Computed values

Q: What does HSE give for Cs3H2F in Cmmm, no. 65?
A: The density is 3.793 g cm⁻³, the mean nearest-neighbour distance is 3.089 Å, the a-axis lattice constant is 6.259 Å, the cell parameter along the b axis is 18.77 Å and the lattice parameter c is 6.256 Å.